{"formula": "the reaction CH3C(O)CHCHCHC* → CH3C(O)CHCCHC* + H* on Ru(0001)", "xc": "r2SCAN+rVV10//rev-vdW-DF2", "remark": "the same calculation in rev-vdW-DF2 missed its lab check", "E_TS − E_IS, with the adsorbed reactant as initial state [eV]": 0.32}